Calculations on the removal of one surface atom as GeCl2(g) on Ge(111), with one Cl on each top Ge atom, after adsorbing 6.4 Cl per nm² (1.25 nm² cell) with RPBE//r²SCAN+rVV10 (remark: not checked against measurements; a rebuilt layer, which a real surface needn't reach; an upper bound) yield a lowest removal energy found among the sites, with any ligands supplied by the surface of 0.11 eV.

With rev-vdW-DF2//r²SCAN+rVV10, we obtain for the removal of one surface atom as H2O(g) on TiO$_{2}$-ended tetragonal SrTiO$_{3}$(001) after HCl adsorption at 2.5 per nm² on the bare surface (1.21 nm² surface cell) (remark: not checked against measurements; an upper bound) a lowest removal energy found among the sites, with any ligands supplied by the surface of 1.39 eV.